First-principles data

formula  space group  system  functional  remark  result
the gas-phase dissociative ionization e⁻ + GeCl3(NMe2) → GeCl2(NMe2) + Cl⁺ + 2 e⁻  -  -  B2GP-PLYP-D3(BJ)//ωB97X-D3(BJ)  not checked against measurements  thermochemical threshold energy at 0 K 16.64 eV
alpha-quartz silicon(IV) oxide  -  Ga_{Si} center, charge 0, spin 1/2, about C1 symmetry, nucleus: Ga with 4 O at 1.76 to 2.00 Å, part of the defect, 2.0 Å from the atom with the most spin  r2SCAN on HSE06 geometries  HSE06, which gave the structure, may spread the hole too far; the isotropic part lacks core polarization; in a test radical the isotropic part was over 25% off the all-electron value  isotropic ⁶⁹Ga hyperfine coupling a -48.7 MHz; axial ⁶⁹Ga hyperfine coupling b (A∥ = a + 2b) -1.84 MHz
amorphous Al2O3 with 7.2 OH per nm²  -  O atom (bonded to H and C; accepting an H bond from O, donating an H bond to O) of intact adsorbed tBuCOOH, coverage 0.90 per nm²  HSE06 ΔSCF on r2SCAN+rVV10 geometries  not checked against measurements; one small patch, and a learned potential made the glass; the surface is metastable, as it has a lower form  core-level O 1s binding-energy shift (relative to O bonded to H and C in gaseous tBuCOOH) -0.66 eV
bare monoclinic HfO2(001)  -  ordered monolayer of the sulfonic acid C4H10O3S (R-SO3H → RSO3* + H*, R = butyl, H* on a surface anion), 2.53 molecules per nm², 2 per cell  optB88-vdW on rev-vdW-DF2 geometries  not checked against measurements; includes a rearrangement of the surface  reaction energy per molecule (from the uncoated surface and the gas, negative if favourable) -3.48 eV
bare Co(0001) surface  -  reaction MoCl5 → MoCl4* + Cl* at a full inhibitor layer of 3-hexyne (bound by hexyne → C6H9* + ½ H2; 3.4 per nm²), less one molecule per cell,, 1.47 nm² supercell  r2SCAN+rVV10  not checked against measurements  reaction energy (from the separated reactants to the adsorbed products) -2.94 eV
hexagonal lanthanum sesquioxide  P-3m1  Mo_{La} center  r2SCAN with HSE06 band edges  such peaks were too low in GaN  emission peak if radiative (electron capture at charge +3) 1.66 eV
wurtzite GaN  P63mc  Ni on Ga's site, net spin 3 μB at charge 0 and 2 μB at charge -1  DD-r2SCAN  -  transition level above valence band (0/-1) 1.80 eV; transition level below conduction band (0/-1) 1.89 eV
a-In–Ga–Zn–O with cation ratio In:Ga:Zn = 2:1:3  -  Ga atom (neighbours O at 1.78, 1.84 and 1.91 Å; nearest metal In at 3.01 Å; 2.72 Å from the defect) with the most spin in its sphere at an O vacancy (charge +1; the missing O was bonded to 2 In, 1 Ga and 1 Zn; nearest metals In at 2.4 Å, In at 2.4 Å, Zn at 2.5 Å, Ga at 2.7 Å and Ga at 3.2 Å)  LAK on r2SCAN geometries  not checked against measurements; a learned potential made the glass; it may ionize in a larger cell; the isotropic part lacks core polarization; this form is never the stable one in HSE06  isotropic ⁶⁹Ga hyperfine coupling 850 MHz; principal ⁶⁹Ga hyperfine value (smallest in size) 800 MHz; principal ⁶⁹Ga hyperfine value (middle in size) 807 MHz; principal ⁶⁹Ga hyperfine value (largest in size) 944 MHz
a-In–Ga–Zn–O with cation ratio In:Ga:Zn = 1:3:6  -  Zn atom (bonded to 5 O; 3.98 Å from the defect) at interstitial H (charge -1; as a hydroxyl; nearest metals Zn at 2.4 Å, Zn at 2.5 Å, Ga at 2.8 Å, Ga at 2.9 Å and Zn at 2.9 Å)  HSE06 on r2SCAN geometries  such values missed their lab check; a learned potential made the glass; it may ionize in a larger cell; metals trap two of the electrons, and in HSE06 such forms are almost never as stable as charge +1  quadrupole coupling C_Q of ⁶⁷Zn -10.6 MHz
SnH2(OH)⁻ formation by electron attachment to gas-phase SnH3(OH) with loss of a neutral hydrogen atom  -  -  CCSD(T)//ωB97X-D3(BJ)  not checked against measurements  thermochemical threshold energy at 0 K 1.07 eV
a-In–Ga–Zn–O with cation ratio In:Ga:Zn = 1:1:2  -  O atom (bonded to 1 In and 2 Ga; to 1 In, 2 Ga and 1 Zn without the defect; 3.76 Å from the defect) at interstitial H (charge +1; as a hydroxyl; nearest metals Zn at 2.6 Å, In at 2.6 Å, In at 2.8 Å, Zn at 2.8 Å and Ga at 3.0 Å)  r²SCAN  such values missed their lab check; a learned potential made the glass  quadrupole coupling C_Q of ¹⁷O 5.03 MHz; field-gradient asymmetry η 0.71
short-circuited V(001)/BaTiO3(001)/V(001) capacitor with a tetragonal P4mm film  -  16 cation planes thick, ending in TiO2 below and BaO above, bcc V strained to fit the film, abrupt single-domain model, polarized away from the top interface, reached by spontaneous reversal from the opposite polarity  PBEsol on r2SCAN+rVV10 geometries  not checked against measurements; the electrode is strained by up to 5.9%; carriers spilled into the film in r2SCAN+rVV10, so barriers and fields reflect a pinned band edge, not the interface  out-of-plane electric field in the film (negative if it opposes the polarization) 1.4 MV/cm
a-In–Ga–Zn–O with cation ratio In:Ga:Zn = 2:2:1  -  Ga atom (neighbours O at 1.85, 1.86, 1.86 and 1.90 Å; nearest metal In at 2.82 Å; 2.33 Å from the defect) at interstitial H (charge 0; as H on metal; nearest metals In at 2.3 Å, Ga at 2.3 Å, In at 2.4 Å, Ga at 2.4 Å and Ga at 2.9 Å)  HSE06 on r2SCAN geometries  a learned potential made the glass; this method's Ga and In couplings were 30 to 70% too small in two measured radicals; the isotropic part lacks core polarization; this form is never the stable one in HSE06  isotropic ⁶⁹Ga hyperfine coupling -65.2 MHz; principal ⁶⁹Ga hyperfine value (smallest in size) -63.0 MHz; principal ⁶⁹Ga hyperfine value (middle in size) -65.8 MHz; principal ⁶⁹Ga hyperfine value (largest in size) -66.6 MHz
monoclinic P21/c Hf0.5Zr0.5O2 co-doped with Ga (3.12%) and Ta (3.12%) on the cation sublattice  -  fully relaxed Hf15Zr15GaTaO64 supercell, one special quasi-random structure  GGA-PBEsol  not checked against measurements  shortest edge of the pseudocubic cell 5.103 Å; middle edge of the pseudocubic cell 5.171 Å; longest edge of the pseudocubic cell 5.287 Å
substitutional Ru atom in the top layer of W(110)  -  -  RPBE on rescaled rev-vdW-DF2 geometries  the same calculation in rev-vdW-DF2 missed its lab check on pure metals  substitution energy (Ru taken from solid Ru, W returned to solid W) -0.17 eV; segregation energy (from the like site 4.4 Å deep, negative if this site is favored) -0.93 eV
monoclinic gallium sesquioxide  -  (Ge_{Ga} + H_{i}) complex, charge 0, at a 4-fold site of Ga, C1 symmetry, local vibrational mode: the 3rd highest of 3, a bend or wag of H across its bonds to Ge and Ga  r²SCAN  -  share of the mode's kinetic energy (on the defect's H) 0.91